crystal & case & theory & remark & in-plane surface stress τ in the direction of the 7.29 Å cell vector (positive in tension) [N/m] & surface stress ⊥ 7.29 Å cell edge (+ tensile, − compressive) [N/m] & shear surface stress along the 7.29 Å cell edge (absolute value) [N/m] \\
\hline
m-Hf0.5Zr0.5O2 (111) slab in vacuum (P21/c, 5 cation layers) & Hf and Zr in alternate planes, with 3 HCl taken up on each face per 49 Å² cell & r2SCAN+rVV10 & not checked against measurements & -1.04 & -2.08 & 1.09 \\